First-principles data

monoclinic hafnium oxide, substitutional Nb on the Hf site, charge 0, spin 1/2, about C1 symmetry, nucleus: Hf with 7 O at 2.05 to 2.25 Å, 3.45 Å from the atom with the most spin; r²SCAN on HSE06 geometries (remark: hardly checked against measurements for such a metal; the isotropic part lacks core polarization); isotropic hyperfine coupling constant of ¹⁷⁷Hf 5.69 MHz; dipolar ¹⁷⁷Hf hyperfine coupling constant T (A∥ = a_iso + 2T) -0.17 MHz